Ru(0001)-(2×2) with 0.25 ML of O in hcp sites, surface Ru atom (bonded to O and 9 Ru, and to O of the adsorbate; 1.1 Å below the adsorbate-free surface's top heavy atom; one of 2 alike) beside intact adsorbed butanal, adsorbed at an areal density of 0.99/nm²
functional: RPBE ΔSCF on r²SCAN+rVV10 geometries
remark: its lab check passed, but had no case like this
EB(Ru 3d5/2) (EF = 0, calibrated to one experimental line): 280.23 eV
Ru 3d5/2 binding energy shift relative to the substrate peak: 0.23 eV

hydroxyl-terminated α-Al2O3(0001) at a bridging OH coverage of 15.3 nm⁻², Cl atom (bonded to Zn; accepting an H bond from O; one of 2 alike) of intact adsorbed ZnCl2, adsorbed at an areal density of 0.73/nm²
functional: r²SCAN ΔSCF on r²SCAN+rVV10 geometries
remark: not checked against measurements
Cl 2p3/2 binding energy shift relative to Cl bonded to Zn in gas-phase ZnCl2: -3.60 eV
Cl 2p3/2 initial-state shift vs. Zn-bound Cl in ZnCl2(g): -2.55 eV
Cl 2p3/2 core-level shift minus its initial-state part, relative to Cl bonded to Zn in gas-phase ZnCl2: -1.05 eV

α-cristobalite SiO2(101) with 4.9 Q³ silanols/nm², C atom (in C9H22N3, which has no bond to the surface; bonded to 3 N) of reacted N,N'-diisopropyl-N'',N''-dimethylguanidine (turned into C9H22N3 (with H from the slab, with no bond to the surface)), adsorbed at an areal density of 0.61/nm²
functional: PBEsol ΔSCF on r²SCAN+rVV10 geometries
remark: not checked against measurements; other products may be lower
core-level C 1s binding-energy shift (relative to C bonded to 3 N in gaseous Hguan): 1.72 eV

OSG network (SiCOH) of composition Si27C18O45H54 with 1.5 silicon atoms per CH3 group, one triplet O2 molecule
functional: r²SCAN+rVV10
remark: not checked against measurements; the glass is a bond-switching model; the search can miss sites where the gas takes an electron or reacts
binding energy at the deepest site in the host (free gas as zero, negative if bound, median across 5 cells): -0.28 eV
ZPE-corrected solution energy at the most stable site (relative to the free gas, negative if bound, median of 5 cells): -0.25 eV

an isolated pair of neutral Ar and Ge atoms, lowest electronic state found, spin-unrestricted
functional: scalar-relativistic r²SCAN
⟨S²⟩ value at R = 0.5 Å: 6.01
⟨S²⟩ value at R = 0.6 Å: 2.01
⟨S²⟩ value at R = 0.7 Å: 2.01
⟨S²⟩ value at R = 0.8 Å: 2.01
⟨S²⟩ value at R = 0.9 Å: 2.01
⟨S²⟩ value at R = 1 Å: 2.01

gas-phase ion-pair formation e⁻ + Ge(allyl)Me3 → Ge(allyl)Me2⁺ + CH3⁻ + e⁻
functional: r²SCAN-D4//ωB97X-D3(BJ)
remark: not checked against measurements
minimum energy thermochemically required for the reaction at 0 K: 9.36 eV

amorphous indium gallium zinc oxide with an atomic ratio of In:Ga:Zn = 10:1:1, O atom (bonded to 2 In and 1 Zn; 3.13 Å from the defect) at an O vacancy (charge +2; the missing O was bonded to 3 In; nearest metals In at 2.1 Å, In at 2.3 Å, In at 2.5 Å, In at 2.9 Å and In at 3.4 Å)
functional: HSE06 on r²SCAN geometries
remark: such values missed their lab check; a learned potential made the glass
NQCC C_Q for ¹⁷O: 5.81 MHz

amorphous Ga-Zn oxide (Ga:Zn = 1:1), O atom (bonded to 2 Ga and 2 Zn at 1.91 to 2.25 Å), defect-free, quenched sample 2
functional: r²SCAN with semicore states
remark: such values missed their lab check; a learned potential made the glass
NQCC C_Q for ¹⁷O: 2.40 MHz

platinum (Pt) in No. 225, free-standing [110] nanowire (d = 1.26 nm), 23 atoms per unit cell, T = 300 K, transport along the wire axis
functional: r²SCAN on rescaled PBEsol geometries
remark: not checked against measurements
ballistic conductance G with a rigid -0.2 eV shift of the Fermi level: 20.3 G₀
ballistic conductance G with a rigid -0.1 eV shift of the Fermi level: 22.7 G₀
ballistic conductance G with a rigid +0.1 eV shift of the Fermi level: 19.9 G₀
ballistic conductance G with a rigid +0.2 eV shift of the Fermi level: 20.9 G₀

gaseous Pb(OMe)4
functional: PBE0-D3(BJ)
μ: 0.03 D
HOMO eigenvalue: -7.80 eV
computed H-L gap: 4.72 eV
ZPE: 432.0 kJ/mol
standard absolute molar entropy, 298 K: 532 J/(mol K)
harmonic wavenumber of the strongest infrared band: 1075 cm-1

HF2⁻-induced splitting of Ge(SiH3)2F-SiH3 (SiGe model cluster) at its Ge–Si bond under aqueous conditions, 3 additional explicit water molecules, 1 M etchant, direct pathway without adduct formation
functional: r²SCAN-D4/SMD//B3LYP-D4
remark: this method missed its lab check; the change with temperature is unreliable; ωB97M-V's barriers for Ge and SiGe are far above those from measured etch rates
log10 of the per-bond transition state theory rate in s⁻¹ at 80 °C in 1 M etchant: -9.0

reaction Si2HCl5(g) → Si(SiCl3)Cl2(g) + H(g), parent molecule: pentachlorodisilane
functional: PBE0-D3(BJ)//ωB97X-D3(BJ)
remark: not checked against measurements
bond dissociation energy (BDE) at 0 K: 3.53 eV

HZO (HfZrO4) in No. 7, substitutional tungsten on the hafnium site, polar orthorhombic phase, Hf and Zr in alternate (001) planes, charge +2, atom: Hf with 7 O at 2.02 to 2.32 Å, 3.8 Å from the defect
functional: PBEsol ΔSCF on r²SCAN geometries
remark: such values missed their lab check, which had only other elements; the frozen core may make Hf's shifts 10 to 20% too large
Hf 4f BE shift vs. pristine crystal: 0.35 eV

Ta(NH)Cl4* dissociation into TaCl4* + NH* on the nitrogen-terminated (10-11) surface of ε-TaN
functional: r²SCAN+rVV10//rev-vdW-DF2
remark: the same calculation in rev-vdW-DF2 missed its lab check; a bond is so stretched that an adsorbate may be little more than its pieces; the barrier may be far too high, as the path may not begin at the reactant's lowest pose
activation energy from the adsorbed reactant: 1.52 eV

the reaction W(CO)* → W* + CO* on Si-terminated tetragonal WSi2(112)
functional: harmonic transition-state theory on optB88-vdW//rev-vdW-DF2
remark: the same calculation in rev-vdW-DF2 missed its lab check on barriers
log10(kf/s⁻¹) at 200 °C: -1.4
log10(kf/s⁻¹) at 300 °C: 1.0
log10(kf/s⁻¹) at 400 °C: 2.6
common logarithm of the rate constant of the back reaction in s⁻¹ per site, at 300 °C and unit coverages: 13.0

3C-silicon carbide in No. 216, substitutional chromium on the carbon site, at the chemical-potential limit giving the lowest formation energy, Δμ(Cr) = -0.15 eV, Δμ(C) = -0.27 eV (elemental references)
functional: r²SCAN with HSE06 band edges
remark: not checked against measurements
formation energy at the VBM for charge state +2: 3.74 eV
formation energy at the VBM for charge state +1: 4.50 eV
formation energy at the VBM for charge state 0: 6.64 eV
formation energy at the VBM for charge state -1: 9.41 eV
formation energy with the Fermi level at midgap: 5.62 eV

perovskite SrTiO3, (001) film at 0% biaxial strain, space group P1, pseudocubic axes a ≤ b
functional: DFT-LDA
remark: not checked against measurements; functionals disagree on how polar it is; the cell is polar, so this may be a frozen ferroelectric's response; its symmetry isn't settled; omits the quantum motion that keeps real SrTiO3 non-polar
point-charge polarization with formal ionic charges: 2.3 μC/cm²

tetragonal P42/nmc Hf0.5Zr0.5O2 with Ti substituting 6.25% of the cations, zero pressure, one Hf15Zr15Ti2O64 SQS
functional: HSE06 hybrid DFT
remark: not checked against measurements; the tetragonal cell is distorted, and is tetragonal only on average; the cell is held, and may deform if free
tr(ε∞)/3: 4.62

single H atom inserted into amorphous Ta50N32O18, single structural model, most stable position, neighboring tantalum atoms at 1.93, 2.01 and 2.07 Å, no zero-point correction
functional: RPBE on rescaled r²SCAN geometries
remark: not checked against measurements; a learned potential made the glass
solution energy per atom at the energetically most favourable site, relative to H2(g): -0.43 eV

carbon at the commensurate interface between Cu(111) and the Ta-terminated (0001) surface of trigonal Ta2N, energetically preferred site, 0.72 nm² of interface per solute atom, 13:9 surface cells matched at 13.9°, mismatch strain of -1.2% and -1.2% taken up by Ta2N
functional: r2SCAN meta-GGA
remark: an idealized interface, with no sites tried inside the Ta2N
distance from the C solute to the nearest Cu atom: 1.93 Å
distance from the C solute to the nearest Ta atom: 2.12 Å
distance from the C solute to the nearest N atom: 2.65 Å
Bader charge of the C solute: -1.44 e
V_Voronoi of the C solute: 9.1 Å3

elementary step cyclo[CCCHCHCH]* ⟶ CCHCHCHC* on the Si-terminated (110) facet of Mo3Si
functional: optB88-vdW//rev-vdW-DF2
remark: the same calculation in rev-vdW-DF2 missed its lab check
activation energy from the adsorbed reactant: 1.06 eV

O vacancy near an interface of the Hf0.5Zr0.5O2/SiO2/Si(001) stack, 3.7 Å into the amorphous Hf0.5Zr0.5O2 from interface 3, the second interface of SiO2 with Hf0.5Zr0.5O2, at a site bonded to 2 Hf + 1 Zr
functional: HISS
remark: one site in one model; a lower structure may be missing; the same calculation in HSE06 missed its lab check
(+2/0) charge transition level above the Si VBM: 0.75 eV

atomic N adsorbed on Si0.5Ge0.5(100), with OH on each dimer's Si and H on its Ge, on alternate sides of the row, areal density of adsorbates: 0.82 nm⁻²
functional: r²SCAN+rVV10
remark: the gap nearly closes, so it's sensitive to the cell and method; one random arrangement of the alloy; a bond of the surface opens
q_ads (Bader, net): -2.02 e
adsorption-induced vacuum level shift: 0.04 eV
adsorbate spin magnetic moment from Hirshfeld partitioning (absolute value): 0.35 Bohr magnetons

aqueous [Hg(C2H7NO)(H2O)3]²⁺, roughly trigonal bipyramidal, singlet, ligand bound by 1 alcohol OH and 1 amine N, protonated at coordinated alcohol O; ligand, in any protonation state: ethanolamine
functional: B3LYP-D4/C-PCM with no outer waters
O–H distance for the bond involving the most positive hydrogen atom: 0.973 Å
zero-point energy: 456.0 kJ/mol
CN_Hg: 5

yttrium platinum phosphide YPtP in No. 187
functional: r²SCAN + Boltzmann transport with electron-phonon scattering
remark: this method missed its lab check
phonon-limited electrical resistivity along a at 295 K: 29.0 μΩ cm
ρph along the c axis at 295 K: 24.0 μΩ cm
phonon-limited electrical resistivity at 295 K from the direction-averaged conductivity: 27.1 μΩ cm
electron mean free path at 295 K, ρλ/ρph: 6.54 nm

indium aluminum nitride InAl7N8 in No. 8, substitutional tin on the aluminum site, chemically ordered alloy, 2a site, 4 N neighbors, mean bond length 1.91 Å
functional: HSE06 hybrid DFT
remark: a lower state may be missing; a further charge may be stable; this method missed its lab check
highest stable charge state: 1 e
lowest stable charge state: -1 e

clean strained Si(001)-(2×1), ε∥ = −1.5%, reaction Bi (second layer) + Si (top layer) → Bi (top layer) + Si (second layer) (direct exchange between the top two layers; the two bonded atoms swap places directly, with no adatom or vacancy to help), 2.29 nm² surface cell
functional: r²SCAN+rVV10
remark: not checked against measurements
energy of reaction: -1.70 eV

reaction Mo((CH3)3CN)2Cl2(g) + CH3CH2OH(g) → Mo(s) + 2 CH3C(CH3)NH(g) + CH3CHO(g) + C2H4(g) + 2 HCl(g)
functional: r²SCAN+rVV10//rev-vdW-DF2
remark: this method missed its lab check, putting depositions too far uphill
ΔE_rxn (electronic): 4.47 eV
reaction free energy ΔG(T = 200 °C, pi = 1 bar for each gas): 1.00 eV
reaction free energy ΔG(T = 300 °C, pi = 1 bar for each gas): 0.37 eV
reaction free energy ΔG(T = 400 °C, pi = 1 bar for each gas): -0.25 eV

LaF3(0001), reaction La* + 3 F* + 3 Al(CH3)3(g) → La vacancy + La(CH3)3(g) + 3 AlF(CH3)2(g) at a top La atom (originally bonded to 9 F), 1.33 nm² cell
functional: HSE06-D3(BJ)//r²SCAN+rVV10
remark: r2SCAN+rVV10 missed its lab check on which materials etch
overall reaction energy per removed atom: 7.96 eV

GaEt3 adsorbed on bare TiN(100), coverage 0.86 per nm², intact
functional: r²SCAN+rVV10
substrate deformation energy E_def,sub: 0.16 eV
adsorbate distortion energy: 0.70 eV
interaction energy between the distorted adsorbate and distorted surface: -2.58 eV
nonlocal dispersion component of E_ads: -0.75 eV

gas-phase dissociative ionization e⁻ + InMe(tBu) → In(tBu) + CH3⁺ + 2 e⁻
functional: r²SCAN-D4//ωB97X-D3(BJ)
remark: not checked against measurements
minimum energy thermochemically required for the reaction at 0 K: 11.33 eV

Cu(C2O4)(OH)²⁻ ion in water solution, linear, singlet, ligand bound by 1 carboxyl O; ligand, in any protonation state: oxalate
functional: ωB97M-V/SMD//B3LYP-D4 with no outer waters
Cu–ligand Wiberg bond order (carboxyl O donor): 0.24
Cu-OH bond order (Wiberg): 0.30